DFT results

crystal	symmetry	functional	remark	magnetic moment [μB/atom]
Ra2TiTcO6	Amm2	r2SCAN	-	0.00
La2NiOsO6	P21/c	r2SCAN	-	0.00
K3CuZn2As3	P-62m	r2SCAN	-	0.00
cubic calcium metagermanate perovskite	-	r²SCAN+rVV10	-	0.00
Pd(CN)2	Fdd2	r²SCAN+rVV10	-	0.00
KFeTe2	C2/m	r2SCAN	-	0.00
KAcSn2O6	P4/mmm	r²SCAN+rVV10	-	0.00
Lu(OH)F2	Pnma	r2SCAN	-	0.00
CsNa3TiS4	P-43m	r²SCANh	-	0.00
Zr6FeIn2	P-62m	r2SCAN	-	0.00
KOs2O6	P4/mmm	PBE	-	0.00
LaTa3	Fm-3m	r2SCAN	-	0.00
CsNiICl2	P4/mmm	r²SCAN+U+rVV10	-	0.00
(C2N2)(Cl2)	R-3m	r²SCAN+D4	-	0.00
K2Ni2(TeO3)3	R3m	r²SCAN+U	-	0.00
CsOsTeO6	P-4m2	r²SCAN+rVV10	-	0.00
GdMgPd	P-62m	PBE	-	0.00
TlZnF3	Pm-3m	PBEsol	-	0.00
Na2AgFeF6	P21/c	r2SCAN	-	0.00
Rb2CoO3	Cmcm	HSE06	-	0.00
Be2ZrF8	I4/m	r²SCAN0	-	0.00
CuMn2F6	P-1	r²SCAN+U	-	1.00
TiFeAs	Pnma	r2SCAN	-	0.00
Sm2V2O3S2	I4/mmm	r2SCAN	4f moments left out	0.00